DFT results

compound; system; functional; remark; isotropic ³¹P hyperfine coupling a [MHz]; axial ³¹P hyperfine coupling b (A∥ = a + 2b) [MHz]
3C-GaP; nitrogen–vacancy defect pair (N(P)–Vac(Ga)), charge -2, spin 1/2, about C1 symmetry, nucleus: P with 4 Ga at 2.36 to 2.41 Å, 3.96 Å from the atom with the most spin; r²SCAN on HSE06 geometries; the isotropic part lacks core polarization; 47.5; 15.9